We ran r2SCAN with spin–orbit coupling on FeCoNiPt (#47) and found that its anisotropy field Ba is 11 T.
When Rh2VGe (#139) is calculated with r2SCAN with spin–orbit coupling, the anisotropy field Ba is 5.8 T.